Compound & Space group & System & Theory & Remark & Result \\
\hline
Y3CuSi2Al3 & P-62m & on the lattice of Y3CuGa2Al3 & r²SCAN & - & basal-plane ρ$_{e}$-ph at room temperature 34.76 micro-ohm cm; c-axis resistivity due to electron-phonon scattering at room temperature 56.46 micro-ohm cm; electron-phonon coupling parameter 0.417; mean free path of electrons at room temperature 5.893 nm \\
LaCu2GeSi & I4mm & - & r²SCAN & - & basal-plane ρ$_{e}$-ph at room temperature 14.70 micro-ohm cm; c-axis resistivity due to electron-phonon scattering at room temperature 13.39 micro-ohm cm; electron-phonon coupling parameter 0.305; mean free path of electrons at room temperature 11.86 nm \\
ZrNiP & P63/mmc & - & r²SCAN & - & basal-plane ρ$_{e}$-ph at room temperature 34.24 micro-ohm cm; c-axis resistivity due to electron-phonon scattering at room temperature 28.65 micro-ohm cm; electron-phonon coupling parameter 0.465; mean free path of electrons at room temperature 4.734 nm \\
Nb-V-Mo compound Nb$_{4}$VMo & P$\bar{3}$m1 & - & r²SCAN & - & basal-plane ρ$_{e}$-ph at room temperature 28.21 micro-ohm cm; c-axis resistivity due to electron-phonon scattering at room temperature 26.38 micro-ohm cm; electron-phonon coupling parameter 1.139; mean free path of electrons at room temperature 2.614 nm \\
hafnium nickel phosphide (HfNiP) & P$\bar{6}$m2 & - & GGA-PBEsol & - & basal-plane ρ$_{e}$-ph at room temperature 41.26 micro-ohm cm; c-axis resistivity due to electron-phonon scattering at room temperature 42.25 micro-ohm cm; electron-phonon coupling parameter 0.779; mean free path of electrons at room temperature 3.416 nm \\
Ta$_{2}$CB & P$\bar{6}$m2 & - & r²SCAN & - & basal-plane ρ$_{e}$-ph at room temperature 43.84 micro-ohm cm; c-axis resistivity due to electron-phonon scattering at room temperature 7.016 micro-ohm cm; electron-phonon coupling parameter 0.496; mean free path of electrons at room temperature 10.67 nm \\
Zr-Ni-Ag compound ZrNi$_{4}$Ag & F$\bar{4}$3m & biaxial ε$_{∥}$ = +2.4%, (001) plane & r²SCAN & - & basal-plane ρ$_{e}$-ph at room temperature 13.93 micro-ohm cm; c-axis resistivity due to electron-phonon scattering at room temperature 12.77 micro-ohm cm; electron-phonon coupling parameter 0.144; mean free path of electrons at room temperature 9.687 nm \\
Sc-Ni-Al compound Sc$_{3}$NiAl$_{5}$ & P$\bar{6}$2m & same cell size and shape as La$_{3}$NiAl$_{5}$ & r²SCAN & - & basal-plane ρ$_{e}$-ph at room temperature 43.20 micro-ohm cm; c-axis resistivity due to electron-phonon scattering at room temperature 72.30 micro-ohm cm; electron-phonon coupling parameter 0.307; mean free path of electrons at room temperature 6.210 nm \\
TaInS2 & P-6m2 & +2.4% uniaxial strain along [0001] & r²SCAN & doubtful: two programs disagree under PBEsol & basal-plane ρ$_{e}$-ph at room temperature 36.86 micro-ohm cm; electron-phonon coupling parameter 0.626 \\
Ca-Mg-Sc compound CaMg$_{6}$Sc & P$\bar{6}$m2 & same cell size and shape as CaMg$_{6}$Y & r²SCAN & - & basal-plane ρ$_{e}$-ph at room temperature 18.37 micro-ohm cm; c-axis resistivity due to electron-phonon scattering at room temperature 20.49 micro-ohm cm; electron-phonon coupling parameter 0.270; mean free path of electrons at room temperature 8.597 nm \\
Hf-Cu-Zn compound HfCuZn & P$\bar{6}$m2 & - & GGA-PBEsol & - & basal-plane ρ$_{e}$-ph at room temperature 50.36 micro-ohm cm; c-axis resistivity due to electron-phonon scattering at room temperature 19.63 micro-ohm cm; electron-phonon coupling parameter 0.756; mean free path of electrons at room temperature 2.967 nm \\
GaBNSb & P3m1 & - & r²SCAN & - & basal-plane ρ$_{e}$-ph at room temperature 34.20 micro-ohm cm; c-axis resistivity due to electron-phonon scattering at room temperature 75.05 micro-ohm cm; electron-phonon coupling parameter 0.314; mean free path of electrons at room temperature 11.61 nm \\